DFT results

WC (space group P-6m2, No. 187), solute V atoms, chemical-potential range limited by precipitation of the pure elements or by vacancies forming spontaneously, without other compounds as competing phases
functional: r2SCAN
remark: this method missed its lab check
activation energy for W-vacancy-mediated diffusion at equilibrium under W-rich conditions, referenced to the most stable site: 10.01 eV
Q (V_W mechanism, equilibrium, C-rich, from the most stable site): 9.55 eV